Simulation summary

- wurtzite BeO in P63mc, vacancy of O, charge +2, atom: Be with 3 O at 1.54 to 1.55 Å, 2.1 Å from the defect: r2SCAN ΔSCF (remark: such values missed their lab check, which had only other elements; functionals differ on Be's initial-state shifts) initial-state contribution to the Be 1s core-level shift relative to the perfect crystal 1.57 eV, final-state term of the Be 1s CLS (referenced to the defect-free bulk) 0.24 eV
- carbon in Fd-3m, Mg–Be defect pair (Mg_C–Be_C), charge -2, atom: Be with 6 C at 1.61 to 1.95 Å and 1 Mg at 1.92 Å, part of the defect: r2SCAN ΔSCF (remark: such values missed their lab check, which had only other elements; one k-point can split like atoms by about 0.3 eV; functionals differ on Be's initial-state shifts) initial-state contribution to the Be 1s core-level shift relative to substitutional Be on the C site in charge state -2 4.22 eV, Be 1s XPS shift due to final-state effects (referenced to beryllium substituting for carbon in the -2 charge state) 0.10 eV